First-principles data

rev-vdW-DF2 predicts that the step RhCl(CO)2* + Zn* → Rh(CO)2* + ZnCl* on Rh(111) with a preadsorbed Zn coverage of 15.9 nm⁻² (slab cell with a surface area of 1.01 nm²) (remark: the barrier may be too low, as DFT didn't follow the whole path; DFT didn't follow the whole path) has a d(Rh–Cl) at the transition state for the bond being cleaved of 2.67 angstrom, a forming Cl-Zn bond distance at the TS of 3.10 angstrom, a magnitude of the TS imaginary frequency with the slab atoms held fixed of 24 cm-1 and a net Bader charge of the adsorbate at the transition state of -0.65 e. rev-vdW-DF2 predicts that the reaction RhCl(CO)2* → Rh(CO)2* + Cl* on Si-terminated MnP-type RhSi(011) (axes b < a < c) precovered with 12.6 Si per nm² (slab cell with a surface area of 1.58 nm²) (remark: the saddle has no imaginary mode on a rigid slab; the search may have missed a lower arrangement of the layer; the saddle is mainly another motion than the bond's breaking) has a d(Rh–Cl) at the transition state for the bond being cleaved of 2.53 angstrom, a net Bader charge of the adsorbate at the transition state of -0.82 e and a ΔZPE‡ (forward) of 0.00 eV.